Calculated properties

| Compound | System | Method | Remark | Result |
|---|---|---|---|---|
| Si0.5Ge0.5(100)-(2×1), with one H on each dimer atom | etch step (*Ge)(*GeH)(*Si)SiF + HF(g) + H2O(g) → (*Ge)(*Si)SiF2 + *GeH2 + H2O(g) (HF breaking the Si-Ge dimer bond, with H2O as the proton's relay), Si site with initial d(Si–F) = 1.61 Å, d(Si–Si) = 2.36 Å, d(Si–Ge) = 2.39, 2.45 Å, 1.22 nm² supercell | r2SCAN+rVV10 | one random arrangement of the alloy | zero-point correction to the co-adsorption energy of both molecules before reaction 0.17 eV; zero-point correction to the reaction energy (from the separated reactants to the separated products) 0.03 eV |
| amorphous HfO2 with 6.7 F/nm² | etch step *HfF4 + *O + HF(g) + H2O(g) → *HfF4-F + *O-H + H2O(g) (HF splitting its H-F bond over HfF4 and O, with H2O as the proton's relay), starting geometry around one Hf atom: Hf-O bonds of 1.96, 2.03, 2.03 Å, Hf-F bonds of 2.16, 2.18, 2.25, 2.43 Å, in a cell of 1.19 nm² | r2SCAN+rVV10 | one patch of a glass that a learned potential made; one site of one small amorphous model; the surface is metastable, as it has a lower form | zero-point correction to the co-adsorption energy of both molecules before reaction 0.17 eV |
| α-cristobalite SiO2(101) with 4.9 Si-H per nm² | etch step (*O)3SiH + HF(g) + NH3(g) → (*O)2SiHF + *OH + NH3(g) (HF breaking the Si-O back bond, with NH3 as the proton's relay), 1.63 nm² surface cell | r2SCAN+rVV10 | - | zero-point correction to the co-adsorption energy of both molecules before reaction 0.16 eV; zero-point correction to the reaction energy (from the separated reactants to the separated products) 0.10 eV |
| (0001) surface of β-Si3N4 terminated by NH2 (6.0 nm⁻²) and NH (6.0 nm⁻²) | etch step (*N)2(*NH)Hf(NH2) + HF(g) + H2O(g) → (*N)2(*NH)HfF + H2O(g) + NH3(g) (HF replacing NH2, with H2O as the proton's relay; Hf in place of the reacting Si atom; the site also has a dative bond to *NH), 1.50 nm² surface cell | r2SCAN+rVV10 | a lower adsorbed state, with the proton already passed, may exist | zero-point correction to the co-adsorption energy of both molecules before reaction 0.16 eV |